formula & case & method & remark & infrared intensity per cell for polarization perpendicular to the surface [km/mol] \\
\hline
Q³ α-cristobalite SiO₂(101) surface (4.9 SiOH nm⁻²) & band of the Si-O stretch of OH bonded to Hf and Si (one mode per cell) at the reacting site after the step Hf-O-H* + AlMe3 → Hf-O-AlMe2* + CH4 (earlier: HfCl4 binds at O-H and loses Cl as HCl, then H2O replaces the grafted group's Cl with OH, releasing HCl (three times)), lateral cell size 1.6 nm² & PBEsol & not checked against measurements; the product may have lower forms & 14 \\